{"formula": "ordered AgZnIn0.5Ga0.5S3", "sg": "#1", "xc": "DFT (r2SCAN)", "volume per atom [Å³ per atom]": 21.8}
{"formula": "ordered GaAs0.375Sb0.625", "sg": "#38", "case": "neutral Ga monovacancy (site 2 of 6), pure-element reservoirs, 32-atom supercell", "xc": "DFT (r2SCAN)", "defect formation energy [eV]": 2.68}
{"formula": "RhCa2N2", "sg": "#139", "case": "neutral Ca-on-Rh antisite defect, periodic cell with 25 atoms", "xc": "DFT (r2SCAN)", "electronic density of states near the Fermi level (within about 0.4 eV) [states/eV per atom]": 0.582}
{"formula": "AlCuSe2", "sg": "#84", "measured": "AlCuSe2 (I-42d): band gap 2.67 eV (direct)", "xc": "hybrid DFT (HSE06)", "theoretical maximum gap around the Fermi energy [eV]": 3.773, "theoretical electronic gap between occupied and empty levels [eV]": 3.773}
{"formula": "Fe2MnF8", "sg": "#121", "case": "(110) face, 10.0 Å thick", "xc": "WC", "remark": "not the ground state", "conduction band minimum below the vacuum level [eV]": 6.81}
{"formula": "PtCo5Fe2", "sg": "#160", "xc": "DFT (PBEsol)", "lattice constant a [Å]": 2.556, "cell parameter along the c axis [Å]": 48.51}
{"formula": "ZnMg2O3", "sg": "#36", "case": "(100) face, 4.9 Å thick", "xc": "rigid-ion Morse (force field)", "γ_surf [J m⁻²]": 1.28}
{"formula": "SnCuAuAg", "case": "slab cut parallel to the (010) plane, ~9 Å thick, indexed on the ordered crystal's axes, outermost Ag replaced by Ni", "xc": "hybrid DFT (HSE06)", "work function [eV]": 4.66}
{"formula": "Mo7Nb", "sg": "#166", "xc": "r²SCAN+D3(BJ)-ATM", "electronic density of states near the Fermi level (within about 0.4 eV) [states/eV per atom]": 0.508}
{"formula": "AgPd2Cr", "sg": "#123", "xc": "DFT (r2SCAN)", "C13 [GPa]": 125.7, "C33 [GPa]": 182.8, "C44 [GPa]": 84.80, "largest single-site spin moment (m_max) [μB]": 3.683, "ν (Hill average)": 0.325, "polycrystalline longitudinal sound velocity [km s⁻¹]": 4.631}
{"formula": "SnHgSrBa", "sg": "#216", "xc": "hybrid DFT (HSE06)", "theoretical maximum gap around the Fermi energy [eV]": 0.503, "theoretical electronic gap between occupied and empty levels [eV]": 0.503}
{"formula": "AgAl5", "sg": "P-3m1", "case": "(10-10) surface, 5.0 Å film", "xc": "DFT-LDA", "electronic density of states near the Fermi level (within about 0.2 eV) [states/eV per atom]": 0.449}
{"formula": "Ti3Ni", "sg": "Pm-3n", "case": "Mo substituting for Ti, 1 in 24", "xc": "r²SCAN+SOC", "remark": "doubtful: it includes the strain energy of another functional's geometry", "substitution energy E_sub [eV]": -0.26}
{"formula": "ordered Sc2Te0.5Se2.5", "sg": "#5", "xc": "DFT (r2SCAN)", "theoretical bandgap [eV]": 1.21}
{"formula": "ordered Sr1.5Ca0.5AuP", "sg": "#8", "xc": "DFT (PBEsol)", "remark": "doubtful: it relaxed to a cell whose proportions differ from the given one's by over 8%", "directionally averaged hole effective mass (harmonic mean) [m_e]": 1.502, "polycrystalline shear modulus in the Voigt-Reuss-Hill approximation [GPa]": 16.30, "aggregate Young's modulus Y (VRH) [GPa]": 42.39, "Γ-point frequency of the computational cell's topmost phonon branch [cm-1]": 263.6, "ΔE_mix vs. R3m Sr2AuP and R3m Ca2AuP [meV per atom]": 6.312, "ν (Hill average)": 0.301}
{"formula": "WMoS3Te", "sg": "R3m", "case": "neutral S-on-Mo antisite, 24-atom cell, from the pure elements", "xc": "rev-vdW-DF2", "remark": "doubtful: it includes the strain energy of another functional's geometry", "defect formation energy [eV]": 4.10}
{"formula": "ScMg4Ca3", "sg": "#123", "case": "substitutional Eu on the Ca site (next to 5 Ca, 8 Mg and 1 Sc), 1 in every 12 substituted", "xc": "DFT (PBEsol)", "electronic density of states near the Fermi level (within about 0.4 eV) [states/eV per atom]": 1.064, "degree of spin polarisation around EF [%]": 13.47, "M_tot per cell [μB]": 6.971, "largest single-site spin moment (m_max) [μB]": 6.948}
{"formula": "CrHf5N6", "sg": "#10", "case": "neutral Hf monovacancy (site 1 of 3), periodic cell with 24 atoms", "xc": "HISS", "M_tot per cell [μB]": 4.575, "largest single-site spin moment (m_max) [μB]": 2.466}
{"formula": "PtRuTa2", "sg": "#12", "case": "(001) face, 14.5 Å thick", "xc": "HISS+SOC", "work function [eV]": 4.40}
{"formula": "NaO", "sg": "#64", "xc": "TASK", "theoretical bandgap [eV]": 4.70}
{"formula": "ordered Mg1.5Cd0.5Cu3Si", "sg": "#156", "xc": "DFT (r2SCAN)", "theoretical bandgap [eV]": 0.00}
{"formula": "ordered W0.5Mo0.5Si0.5Ge1.5", "sg": "#38", "case": "neutral W-on-Mo antisite defect, periodic cell with 36 atoms", "xc": "hybrid DFT (HSE06)", "electronic density of states near the Fermi level (within about 0.4 eV) [states/eV per atom]": 0.112}
{"formula": "FeKCl4", "sg": "#14", "case": "(001) face, 9.7 Å thick", "xc": "MACE-MPA-0 (machine-learned potential)", "γ_surf [J m⁻²]": 0.04}
{"formula": "gahnite (Al2ZnO4)", "case": "substitutional Mo on the Al site, 1 in every 8 substituted", "xc": "DFT (r2SCAN)", "M_tot per cell [μB]": 3, "largest single-site spin moment (m_max) [μB]": 1.912}
{"formula": "mitrofanovite Pt3Te4", "case": "substitutional I on the Te site (site 2 of 2), 1 in every 16 substituted", "xc": "rVV10", "substitution energy E_sub [eV]": 0.11}
{"formula": "CuAu3", "sg": "#139", "case": "(100) face, 5.9 Å thick", "xc": "hybrid DFT (HSE06)", "remark": "doubtful", "electronic density of states near the Fermi level (within about 0.2 eV) [states/eV per atom]": 0.273}
{"formula": "AuLaGe", "case": "slab cut parallel to the (11-20) plane, roughly 9 angstroms thick, using the ordered phase's crystallographic axes", "xc": "hybrid DFT (HSE06)", "theoretical bandgap [eV]": 0.00}
{"formula": "Ta3TiMg3N8", "sg": "#166", "case": "neutral native Mg interstitial, periodic cell with 30 atoms", "xc": "r²SCAN+SOC", "electronic density of states near the Fermi level (within about 0.4 eV) [states/eV per atom]": 0.245}
{"formula": "HgK2Cs2Sb2", "sg": "#166", "xc": "hybrid DFT (HSE06)", "volume per atom [Å³ per atom]": 51.2}
{"formula": "La2PdCu3Al4", "sg": "P-4m2", "case": "neutral La-on-Cu antisite (4-fold site), 40-atom cell, from the pure elements", "xc": "DFT (r2SCAN)", "defect formation energy [eV]": 1.31}
{"formula": "Al6PtIr29", "sg": "#65", "xc": "DFT-LDA", "electronic density of states near the Fermi level (within about 0.4 eV) [states/eV per atom]": 0.878}
{"formula": "Bi2Mn2Ca", "sg": "#11", "xc": "hybrid DFT (HSE06)", "remark": "not the ground state", "formation energy [eV per atom]": -0.39}